HSE06 gives GdVO4 in I41/amd (remark: the magnetic order is undecided) a largest atomic moment of 6.89 μB, a magnetisation of 0.00 T and a lead of parallel spins over the best other order of -1 meV per magnetic atom.
r2SCAN gives Sr24CoIr7O48 in P-1, no. 2 (remark: the magnetic order is undecided) a largest atomic moment of 1.42 μB, a magnetisation of 0.00 T and a lead of parallel spins over the best other order of -13 meV per magnetic atom.
r2SCAN gives W2Ni3Si in P63/mmc, no. 194 (remark: the magnetic order is undecided) a largest atomic moment of 0.46 μB, a magnetisation of 0.25 T, a size of the spin polarisation at Fermi level of 14 % and a lead of parallel spins over the best other order of 0.0 meV per magnetic atom.
r2SCAN+rVV10 predicts that K3GdBr3Cl3 in R3, no. 146 (remark: the magnetic order is undecided) has a largest atomic moment of 6.95 μB, a magnetisation of 0.24 T and a lead of parallel spins over the best other order of 0.0 meV per magnetic atom.
r2SCANh predicts that LiNiSnO4 in Imma, no. 74 (remark: the magnetic order is undecided) has a largest atomic moment of 0.92 μB, a magnetisation of 0.15 T and a lead of parallel spins over the best other order of 1 meV per magnetic atom.
r2SCAN+U predicts that HfZr7Mo8O32 in I-42m, no. 121 has a largest atomic moment of 1.31 μB, a magnetisation of 0.37 T and a lead of parallel spins over the best other order of 1 meV per magnetic atom.
r2SCAN gives Bi8V7MoO32 in C2, no. 5 a largest atomic moment of 0.39 μB, a magnetisation of 0.00 T and a lead of parallel spins over the best other order of -11 meV per magnetic atom.
PBE0 gives Ba7YbO2(O2)7 in Cm, no. 8 (remark: the magnetic order is undecided) a largest atomic moment of 0.98 μB, a magnetisation of 0.06 T and a lead of parallel spins over the best other order of 0.0 meV per magnetic atom.
r2SCAN gives U2O2Te in I4/mmm, no. 139 (remark: the magnetic order is undecided) a largest atomic moment of 2.27 μB, a magnetisation of 0.68 T and a lead of parallel spins over the best other order of 1 meV per magnetic atom.
r2SCAN+U predicts that LiMnTiO4 in C2/c, no. 15 has a largest atomic moment of 3.30 μB, a magnetisation of 0.00 T and a lead of parallel spins over the best other order of -16 meV per magnetic atom.
r2SCAN gives LiCo4O8 in R-3m, no. 166 (remark: the magnetic order is undecided) a largest atomic moment of 0.81 μB and a magnetisation of 0.00 T.
HSE06 predicts that Cs24Cr7O24(AsO4) in P1, no. 1 (remark: the magnetic order is undecided) has a largest atomic moment of 2.10 μB, a magnetisation of 0.02 T and a lead of parallel spins over the best other order of -28 meV per magnetic atom.